Simulation summary

compound  space group  method  result
HgSn3SbAs  P21/m  r²SCAN+rVV10  shear modulus 21 GPa; Young's modulus 55 GPa
HfRu3B  Pm-3m  r²SCAN  bulk modulus 260 GPa